{"compound": "Ru₂CuAl₆", "space_group": "No. 12", "method": "MACE-MPA-0 (machine-learned potential)", "remark": "without LO-TO splitting", "ω_max(Γ) [cm^-1]": 403}
{"compound": "La2WMoC3", "space_group": "Cm", "system": "(010) surface, 6.8 Å film", "method": "hybrid DFT (HSE06)", "work function φ [eV]": 2.8}